[GLLB-SC] Ba2SiSSe3 (space group P21/m) (remark: doubtful): directionally averaged hole effective mass (harmonic mean) = 0.567 m₀
[PBEsol] Pb3Be3S2Se4 (space group Cm), +1.5% uniaxial strain along [010]: directionally averaged hole effective mass (harmonic mean) = 0.564 m₀, median ħω of optical transitions = 4.096 eV, strain-induced change in total energy = 0.979 meV/atom, uniaxial stress σ (positive in tension) = 0.874 GPa